Simulation summary

We ran PET-OMat-S (machine-learned potential) on MgAg2SnTe3Se (space group Amm2) (Cm-type order, 42% pairs of dissimilar atoms) and found that its bulk modulus B is 37 GPa.
When Mn2SnPb3 (space group Fmm2) (ε_biax = +2.4% in the (001) plane, all other strains zero) is calculated with rev-vdW-DF2, the total magnetic moment per atom is 0.99 μ_B/atom.
When α-NaHg is calculated with rSCAN, the computed bandgap is 0.00 eV.
We ran HSE06 on ZnSnCl6 (space group R-3) and found that its a is 6.234 Å, its c is 16.82 Å, its ρ is 3.491 g/cm³ and its mean NN distance is 2.458 Å.
We ran HSE06 on Rb3AsS4 (space group I-43m) and found that its me* is 0.50 m0.
When TaNb5C6 (space group R32) is calculated with PET-OMat-S (machine-learned potential), the isotropic shear modulus μ (Hill approximation) is 56.87 GPa, the polycrystalline Young's modulus (Hill) is 157.0 GPa and the Poisson's ratio from the Hill-averaged bulk and shear moduli is 0.381.
We ran mBEEF on CaLa2HfO6 (space group P-6m2) and found that its me* is 0.81 m0.
When Ti4FeZn (space group P4/mmm) is calculated with MACE-MPA-0 (machine-learned potential), the bulk modulus B is 136 GPa.
When Ru2Si3Ge (space group Pn-3m) is calculated with MS-PBEl (remark: doubtful: it includes the strain energy of another functional's geometry), the formation energy per atom is -0.11 eV/atom.
We ran PBEsol on TaMo8 (space group I4/mmm) (pressurized to 6 GPa) and found that its average volume per atom is 15.2 A^3/atom.
When CaLaSe2 (space group P4/mmm) (ε_biax = +1.5% in the (001) plane, all other strains zero) is calculated with PBEsol+SOC, the density of electronic states g(E) within roughly 0.2 eV on either side of the Fermi level is 0.365 states/eV per atom, the average Fermi velocity is 6.650 10⁵ m/s, the strain energy per atom is 6.268 meV atom⁻¹ and the average in-plane stress (tensile positive) is 2.424 GPa.
We ran HSE06 on CaAs2O4 (space group I4/mmm) (remark: doubtful: it includes the strain energy of another functional's geometry) and found that its formation energy per atom is -1.54 eV/atom.